{"compound": "indium gallium telluride InGaTe2", "system": "nanosheet", "method": "PET-OMat-S+D3(BJ) (machine-learned potential)", "remark": "doubtful: the cell and its end members may not have kept one structure", "mixing energy relative to isostructural GaTe and InTe sheets [meV per atom]": 6.611}